First-principles data

In2PSb (P3m1), Te substituting for P, 1 in 9 by DFT (PBEsol) -> density of states within about 0.4 eV of the Fermi energy 0.175 states/eV per atom
Hf4Nb2Al3C3 (C2/c), neutral Al interstitial, 24-atom cell by optB88-vdW -> density of states within about 0.4 eV of the Fermi energy 0.352 states/eV per atom
Ge2Ni4Si2Zr3 (C2/m, No. 12), Ni_Ge× center, 33-site supercell by HSE06 hybrid DFT -> density of states within about 0.4 eV of the Fermi energy 0.349 states/eV per atom
NiTi2Zn5 (I4/mmm, No. 139), Ni_Ti× center, 32-site supercell by HSE06 hybrid DFT -> density of states within about 0.4 eV of the Fermi energy 0.353 states/eV per atom, spin polarization near the Fermi level 2.69 %, net spin magnetic moment per cell 4.527 Bohr magnetons, largest local spin magnetic moment μ_spin 0.983 Bohr magnetons
IrSiZr (Pnma, No. 62) by DFT (PBEsol) -> density of states within about 0.4 eV of the Fermi energy 0.531 states/eV per atom
Fe6SnSi (P4/mmm), Ge substituting for Sn, 1 in 4 by r2SCAN meta-GGA -> density of states within about 0.4 eV of the Fermi energy 0.714 states/eV per atom, spin polarization near the Fermi level -43.17 %, net spin magnetic moment per cell 53.46 Bohr magnetons, largest local spin magnetic moment μ_spin 2.701 Bohr magnetons
CoFe3 (P4/nmm, No. 129), v_Co× center, 32-site supercell by DFT (PBEsol) -> density of states within about 0.4 eV of the Fermi energy 0.806 states/eV per atom, spin polarization near the Fermi level -7.19 %, net spin magnetic moment per cell 71.32 Bohr magnetons, largest local spin magnetic moment μ_spin 2.675 Bohr magnetons
NbS3TeW (Pm, No. 6), Te_W× center, 36-site supercell by optB86b-vdW -> density of states within about 0.4 eV of the Fermi energy 0.442 states/eV per atom
ordered NbWS3.5Te0.5 (Cm, No. 8) by rVV10 (remark: doubtful: it relaxed to a cell whose proportions differ from the given one's by over 8%) -> density of states within about 0.4 eV of the Fermi energy 0.525 states/eV per atom
Sn2Te3 (R-3m), neutral Te vacancy (3-fold site), 35-atom cell by DFT-LDA -> density of states within about 0.4 eV of the Fermi energy 0.509 states/eV per atom
CuPt4 (C2/m, No. 12) by BLYP (remark: doubtful: the average over energy may be far from the value at the Fermi level itself, and can even change the other way) -> density of states within about 0.4 eV of the Fermi energy 1.102 states/eV per atom
AgCo2Ni (I4/mmm, No. 139), Li_Ag center, 1 out of 9 by DFT (PBEsol) -> density of states within about 0.4 eV of the Fermi energy 1.243 states/eV per atom, spin polarization near the Fermi level -72.83 %, largest local spin magnetic moment μ_spin 1.748 Bohr magnetons
SrPdPt2O6 (Cmmm) by DFT (PBEsol) -> density of states within about 0.4 eV of the Fermi energy 0.198 states/eV per atom
Ga4IrPd3Y2 (P-4m2, No. 115), Al_Ga center (site 2 of 3), 1 out of 12 by HSE06 hybrid DFT -> density of states within about 0.4 eV of the Fermi energy 0.442 states/eV per atom
Ta4NbMo3 (Pmmm), neutral Nb vacancy, 32-atom cell by HSE06 hybrid DFT -> density of states within about 0.4 eV of the Fermi energy 0.797 states/eV per atom
vanadium dioxide(R), P_O center, 1 out of 16 by DFT (PBEsol) -> density of states within about 0.4 eV of the Fermi energy 0.442 states/eV per atom, spin polarization near the Fermi level 65.21 %, net spin magnetic moment per cell 6.991 Bohr magnetons, largest local spin magnetic moment μ_spin 1.017 Bohr magnetons
CuHf5Pb3 (P63/mcm, No. 193) by DFT (PBEsol) -> density of states within about 0.4 eV of the Fermi energy 0.715 states/eV per atom
Co2Fe11NiPt2 (Pmm2, No. 25), Ni_Pt× center (next to 2 Co, 10 Fe and 2 Ni), 32-site supercell by r2SCAN meta-GGA -> density of states within about 0.4 eV of the Fermi energy 0.643 states/eV per atom, spin polarization near the Fermi level -57.29 %, net spin magnetic moment per cell 75.97 Bohr magnetons, largest local spin magnetic moment μ_spin 3.151 Bohr magnetons
Se8Sn3W (P-3m1, No. 164) by optB88-vdW -> density of states within about 0.4 eV of the Fermi energy 0.462 states/eV per atom
6H-BaFeO3, K_Ba center (site 2 of 2), 1 out of 6 by HSE06 hybrid DFT -> density of states within about 0.4 eV of the Fermi energy 0.103 states/eV per atom, spin polarization near the Fermi level 86.97 %, net spin magnetic moment per cell 23 Bohr magnetons, largest local spin magnetic moment μ_spin 4.068 Bohr magnetons
Hf2IrMn (Fm-3m, No. 225), v_Hf× center, 32-site supercell by DFT (PBEsol) -> density of states within about 0.4 eV of the Fermi energy 0.797 states/eV per atom
Hf4Zr3C7 (Cm) by DFT (PBEsol) -> density of states within about 0.4 eV of the Fermi energy 0.155 states/eV per atom
AsLa4Te3 (I4/mmm, No. 139) by TASK -> density of states within about 0.4 eV of the Fermi energy 0.520 states/eV per atom
Ir4Sn4Sr3 (I-42m, No. 121) by MS-PBEl -> density of states within about 0.4 eV of the Fermi energy 0.480 states/eV per atom
LaTiAlGe2 (I-4m2), neutral Ti-on-Al antisite, 25-atom cell by DFT (PBEsol) -> density of states within about 0.4 eV of the Fermi energy 0.765 states/eV per atom
CuNiZr4 (I422, No. 97), v_Ni× center, 24-site supercell by r2SCAN meta-GGA -> density of states within about 0.4 eV of the Fermi energy 1.113 states/eV per atom
NbPd12Sc3 (P4/mmm, No. 123) by SOGGA11 -> density of states within about 0.4 eV of the Fermi energy 0.469 states/eV per atom
ordered In0.75Ga0.25P0.5Sb0.5 (Pm, No. 6) by HSE06 hybrid DFT -> density of states within about 0.4 eV of the Fermi energy 0.053 states/eV per atom
Si6TiV2 (C222, No. 21), Fe_V center, 1 out of 8 by r2SCAN meta-GGA -> density of states within about 0.4 eV of the Fermi energy 0.376 states/eV per atom
GePdPt2 (Fmmm, No. 69), v_Pd× center, 32-site supercell by v2-sregTM -> density of states within about 0.4 eV of the Fermi energy 0.392 states/eV per atom
Fe6Sn6Ti (P6/mmm, No. 191) by mBEEF (remark: not the ground state) -> density of states within about 0.4 eV of the Fermi energy 0.468 states/eV per atom, spin polarization near the Fermi level -25.46 %, largest local spin magnetic moment μ_spin 2.578 Bohr magnetons
As4Te3 (C2/m, No. 12), As_i× center, 42-site supercell by rev-vdW-DF2 -> density of states within about 0.4 eV of the Fermi energy 0.334 states/eV per atom